With HSE06, we obtain for the (100) GdPtSb surface in F-43m (outermost layer Pt, subsurface GdSb, from the bulk band edges) an ionization energy of 4.30 eV. Calculations on the (010) Zr3(AsO4)4(O2)2 surface in P-1 (outermost layer O, subsurface O and O) with r2SCAN yield an outer atoms move out from slab middle (O) of -0.02 Å. With r2SCAN+rVV10, we obtain for a (010) slab of yttrium tritelluride (YTe3) in Cmcm (outermost layer 2 Te, subsurface Y) a work function of 4.98 eV. Calculations on a vacancy on the O sublattice in dipotassium disilicate (K2Si2O5) in Cc (site 4a at 0.4 0.08 0.22, in the growth that favours it most) with r2SCAN with HSE06 band edges (remark: further charges may be stable) yield a formation energy with Fermi level in mid gap of 0.75 eV. Calculations on Si migration by the interstitial mechanism in Al2O3 in R-3c (corundum, charge +4) with r2SCAN (remark: r2SCAN's barrier changed by +0.51 eV from the smaller supercell to the larger, so it may not be converged in the cell's size) yield a migration barrier (in all three dimensions) of 3.23 eV. Calculations on a vacancy on the Ca sublattice in CaMg3GeN4 in Cm (in equilibrium with the phases into which the crystal would decompose) with r2SCAN with HSE06 band edges yield a formation energy with Fermi level at valence band top (charge +2) of 3.81 eV, a formation energy with Fermi level at valence band top (charge -1) of 4.67 eV and a formation energy with Fermi level at valence band top (charge -2) of 5.93 eV. With r2SCAN, we obtain for O vacancy diffusion in rutile titanium(IV) oxide (doubly positive) (remark: not checked against measurements) a migration barrier (one hop, over the shortest distance, 2.54 Å) of 0.76 eV. Calculations on the (010) surface of γ-Y2Si2O7 in P21/c (ending in O over O and Y, from the bulk band edges) with HSE06 yield an ionization energy of 8.01 eV.